[HSE06] ordered Hf0.5Zr0.5O2 [Pc], Ti-H pair (Ti_Hf–H_i), polar orthorhombic phase, Hf and Zr in alternate (001) planes, charge -2, spin 1/2, about C1 symmetry, nucleus: Ti with 7 O at 2.05 to 2.51 Å, part of the defect and with the most spin (remark: transition-metal guests' couplings missed their lab check; much of the isotropic part may be the PAW potential's error; the orbital term is left out, and may be large): principal titanium-47 hyperfine parameter closest to zero = 20.4 MHz, principal value of A(⁴⁷Ti) with the second-largest magnitude = 37.4 MHz, largest-magnitude principal value of the ⁴⁷Ti hyperfine tensor = 81.2 MHz, a_iso^core(⁴⁷Ti) = 62.4 MHz
[HSE06] rutile titanium dioxide, Re substituting for Ti (Re_Ti), charge 0, spin 3/2, about D2h symmetry, nucleus: Ti with 6 O at 1.93 to 1.99 Å, 3.57 Å from the atom with the most spin, mean of 4 alike (remark: hardly checked against measurements for such a metal; much of the isotropic part may be the PAW potential's error; the orbital term is left out, and may be large): principal titanium-47 hyperfine parameter closest to zero = -0.52 MHz, principal value of A(⁴⁷Ti) with the second-largest magnitude = -0.80 MHz, largest-magnitude principal value of the ⁴⁷Ti hyperfine tensor = -1.36 MHz, a_iso^core(⁴⁷Ti) = 0.55 MHz